DFT results

a Ga vacancy near the Al2O3/As-terminated In0.5Ga0.5As(001) interface (depth 8.3 Å into In0.5Ga0.5As from interface 1 (top As-terminated In0.5Ga0.5As(001)/Al2O3 interface), bonded to 4 As) was studied in TASK (remark: one site in one model; a metastable level in HSE06; the defect moves or rebonds away from this site; not converged with the cell's size; a broken-symmetry spin state; the same calculation in HSE06 missed its lab check), where its E(0/-1) − EV, with EV of In0.5Ga0.5As equals 0.45 eV.